Crystal, Symmetry, System, experiment, Theory, Remark, ΔHf [eV atom⁻¹]
Co₃PtSi₄, R3, -, -, r2SCAN, -, -0.41
zirconium(IV) silicate (ZrSiO₄), P4̄2₁m, -, "ZrSiO4 (zircon, I41/amd): formation enthalpy -2023.8 kJ/mol (298 K)", PBE, doubtful: it includes the strain energy of another functional's geometry, -2.79
bismuth orthotantalate (BiTaO₄), Cmmm, -, -, PBE, -, -2.08
YInSiMoS8, I-4m2, -, -, LDA, doubtful: it includes the strain energy of another functional's geometry, -0.74
Ta3Li, Pm-3n, -, -, PET-OMat-S (machine-learned potential), -, 0.36
SnNi₂Sc₂Se, R3m, -, -, PBEsol, -, -0.84
ordered GaTe₀.₅Se₀.₅, R3m, -, -, PBE+D3(BJ), -, -0.41
MnCoP, P6̄2m, starting from the Amm2 structure, -, SevenNet-l3i5 (machine-learned potential), -, -0.63
SnPbSeTe, R3m, -, -, optB88-vdW, doubtful: it includes the strain energy of another functional's geometry, -0.45
Fe₇O₈, R3̄m, -, -, r2SCAN, doubtful: it includes the strain energy of another functional's geometry, -1.39
PtSnTiSe₆, Cm, -, -, LDA, doubtful: it includes the strain energy of another functional's geometry, -0.61
ordered HfS₁.₈Se₀.₂, P3m1, -, -, PBE+D3(BJ), -, -1.66
Li₂Br₃, R3̄c, -, -, PBE, -, -1.18
VZrSi₄, P2, -, -, LAK, doubtful: it includes the strain energy of another functional's geometry, -0.30
Ti₂PbSrO₆, P4/mmm, -, -, WC, doubtful: it includes the strain energy of another functional's geometry, -2.79
monoclinic potassium chlorostannate, -, -, "K2SnCl6 (Fm-3m): formation enthalpy -362.9 kcal/mol, or -1.749 eV/atom (single crystal)", r2SCAN, -, -1.71
ordered Mo₀.₂₅W₀.₇₅, Fm3̄m, -, -, SevenNet-0 (machine-learned potential), -, -0.03
ZrCrAgS₄, P2/m, -, -, PBEsol, -, -0.93
InGaAl2N4, R3m, -, -, PET-OMAD-S (machine-learned potential), -, -0.81
HfTaGe2, P4/mmm, -, -, PBEsol, -, -0.29
Ni₃PtFe₃, R3m, -, -, PBE, -, 0.01
Li₃KH₈N₄, I4̄, -, -, WC, doubtful: it includes the strain energy of another functional's geometry, -0.49
Pd₂SrAsP, I4mm, -, -, LAK, doubtful: it includes the strain energy of another functional's geometry, -0.75
Ni7Al2Sn2, P-6m2, -, -, MACE-MPA-0 (machine-learned potential), -, -0.27
MoZrPI, Pmm2, -, -, PET-OMAD-S (machine-learned potential), doubtful: it includes the strain energy of another functional's geometry, -0.44
CrTi3HfN5, I4mm, -, -, r2SCAN, doubtful: it includes the strain energy of another functional's geometry, -1.68
lead zirconate titanate 50/50 (Pb₂ZrTiO₆), Pmm2, -, -, LDA, doubtful: it includes the strain energy of another functional's geometry, -2.67
ordered Zn₃P₀.₅As₁.₅, R3̄m, -, -, PBEsol, -, 0.05
BST 50/50 (BaSrTi₂O₆), Fm3̄m, -, -, optB88-vdW, -, -3.60
CaCdMg₂Se₄, Cm, -, -, SCAN, doubtful: it includes the strain energy of another functional's geometry, -1.36
TaLaSn₂O₆, R3̄, -, -, PBE, -, -2.31
In₄Te₂SeS, P3m1, -, -, PBE+D3, doubtful: it includes the strain energy of another functional's geometry, -0.43